Computed values

r²SCAN+rVV10 gives (Br3)(AsF6) [P-1] a ΔE_f of -1.55 eV per atom.
r2SCAN meta-GGA predicts that Ni4IrZn5 [P4/mmm] has a ΔE_f of -0.24 eV per atom.
r2SCAN meta-GGA predicts that Sr4Ag2O [I4/mmm] has a ΔE_f of -0.94 eV per atom.
r2SCAN meta-GGA predicts that Ni5Rh2Cu2 [C2/m] has a ΔE_f of 0.04 eV per atom.
r²SCAN+rVV10 predicts that MgTc2O8 [P-3m1] has a ΔE_f of -1.82 eV per atom.
r2SCAN meta-GGA gives Ni14ZnGa [Amm2] a ΔE_f of -0.05 eV per atom.
r2SCAN meta-GGA gives ZrAg9 [C2/m] a ΔE_f of 0.01 eV per atom.
r2SCAN meta-GGA predicts that VW5Mo4 [P4/mmm] has a ΔE_f of -0.04 eV per atom.